Calculated properties

tetragonal Cu6BaAs2 in #123 by DFT (PBEsol) -> volume per atom 17 A^3/atom
orthorhombic Bi2InZr2Hf4 in #38 by DFT (r2SCAN) -> formation energy -0.3 eV per atom